With r2SCAN, we obtain for a molybdenum atom occupying a tantalum lattice site (site 2 of 2) in strontium tantalum oxide (SrTa4O11) (space group P6_322, #182) (substituted fraction x = 1/8) a total magnetic moment per cell of 1 Bohr magnetons and a max. atomic spin moment ms of 0.605 Bohr magnetons.
With r2SCAN+D3(BJ)-ATM, we obtain for a sulfur atom occupying an arsenic lattice site in potassium lithium arsenide (KLi2As) (space group R-3m, #166) (substituted fraction x = 1/16) (remark: doubtful) a total magnetic moment per cell of 0.000 Bohr magnetons and a max. atomic spin moment ms of 0.000 Bohr magnetons.
Calculations on an iodine atom occupying a selenium lattice site in zinc-blende BeSe (with 6.25% iodine) with r2SCAN (remark: doubtful) yield a total magnetic moment per cell of 0.111 Bohr magnetons and a max. atomic spin moment ms of 0.004 Bohr magnetons.
With PBEsol, we obtain for a boron atom occupying a beryllium lattice site (site 1 of 2) in magnesium beryllium telluride (MgBe2Te3) (space group Cc, #9) (substituted fraction x = 1/12) (remark: doubtful) a total magnetic moment per cell of 0.169 Bohr magnetons and a max. atomic spin moment ms of 0.040 Bohr magnetons.
Calculations on a manganese atom occupying an aluminum lattice site (site 3 of 3) in Al4CO4 (space group Cmc2_1, #36) (substituted fraction x = 1/24) with r2SCAN yield a total magnetic moment per cell of 4 Bohr magnetons and a max. atomic spin moment ms of 3.486 Bohr magnetons.
With optPBE-vdW, we obtain for a hafnium atom occupying a lutetium lattice site in strontium lutetium bismuth oxide (Sr2LuBiO6) (space group C2/m, #12) (substituted fraction x = 1/4) (remark: doubtful) a total magnetic moment per cell of 0.329 Bohr magnetons and a max. atomic spin moment ms of 0.036 Bohr magnetons.
Calculations on a rhodium atom occupying a tellurium lattice site in InSiTe3 (space group P-31m, #162) (substituted fraction x = 1/18) with r2SCAN+D3(BJ) yield a total magnetic moment per cell of 1 Bohr magnetons and a max. atomic spin moment ms of 0.535 Bohr magnetons.
With PBEsol+SOC, we obtain for a silver atom occupying a magnesium lattice site in MgSiO3 post-perovskite (substituted fraction x = 1/12) a total magnetic moment per cell of 0.995 Bohr magnetons, a max. atomic spin moment ms of 0.408 Bohr magnetons and a largest absolute orbital contribution to an atom's magnetic moment of 0.064 Bohr magnetons.
With vdW-DF-C09, we obtain for neutral niobium on the nickel site in intermetallic NbCo4Ni (space group F-43m, #216) (24-atom supercell) (remark: doubtful) a total magnetic moment per cell of 11.45 Bohr magnetons.
With r2SCAN+rVV10, we obtain for the neutral bromine self-interstitial in MoOBr4 (space group I4, #79) (30-atom supercell) a total magnetic moment per cell of 1 Bohr magnetons.
Calculations on a neutral H interstitial in CdS (space group R3m) (24-atom cell) with PBEsol (remark: doubtful: the moment doesn't fit the electron count, so bands are partly filled on this k-mesh) yield a total magnetic moment per cell of 0.630 Bohr magnetons and a max. atomic spin moment ms of 0.086 Bohr magnetons.
With PBEsol+SOC, we obtain for Mn substituting for Cd (next to 2 S, 1 Se and 1 Te) in Cd6S4SeTe (space group P1) (1 in 12) a total magnetic moment per cell of 5 Bohr magnetons, a max. atomic spin moment ms of 4.227 Bohr magnetons and a largest absolute orbital contribution to an atom's magnetic moment of 0.014 Bohr magnetons.